When Ag₃Sb (Pmmn) is calculated with DFT (r2SCAN), the ρ is 9.50 g/cc, the E_compound − E_competing phases is 44 meV/atom, the cohesive energy (E_coh) is 2.74 eV/atom and the DOS at the Fermi level is 0.20 per eV per atom. In the lab, Ag3Sb (dyscrasite, Pmm2) shows a density of 9.71 g/cm³ (measured specific gravity).